Simulation summary

With r2SCAN with spin–orbit coupling, we obtain for hole-type charge carriers in SrPdF₆ (space group No. 148) (remark: The holes are so heavy that they may hop rather than move in bands, which the calculation assumes) a highest power factor over relaxation time (300 K) of 9.3 ×10¹⁰ W/(m K² s), a highest power factor over relaxation time (600 K) of 7.9 ×10¹⁰ W/(m K² s) and a highest power factor over relaxation time (900 K) of 7.3 ×10¹⁰ W/(m K² s).